First-principles data

Crystal, Theory, Remark, Reaction energy (each species adsorbed separately) [eV]
surface reaction CH₃C(O)CHCHCHCH(ads) + O(ads) → CH₃C(O)CHCHCHC(ads) + OH(ads) on Ru(0001), r2SCAN+rVV10//rev-vdW-DF2, not checked against measurements, 0.43
"scission of a ring bond in cyclo[CCCCHCHCH]*, yielding CCHCHCHCC*, on Mo(321)", optB88-vdW//rev-vdW-DF2, not checked against measurements, -0.93